Simulation summary

*Ru(C₂H₅) → *Ru + *C₂H₅ on Ru(101̄5) by optB88-vdW//rev-vdW-DF2 (remark: the same calculation in rev-vdW-DF2 missed its lab check) -> intrinsic activation energy of the surface step, from the adsorbed reactant 0.39 eV